With DFT-HSE06, we obtain for rhombohedral ZnGaON in R3m (remark: or more) a least vertical distance from the electrons' band to the next, near its edge, in HSE06 of 3 eV. With DFT-r2SCAN, we obtain for Tl3VO4 in P63 a formation energy of -1.7 eV/atom. With DFT-r2SCAN, we obtain for orthorhombic CrMnSi<sub>4</sub> in F222 a formation energy of -0.1 eV/atom. With r²SCAN+rVV10, we obtain for rhombohedral K<sub>6</sub>LiCu<sub>3</sub>Si<sub>2</sub>As<sub>6</sub> in R32 a volume of 25 Å³/atom.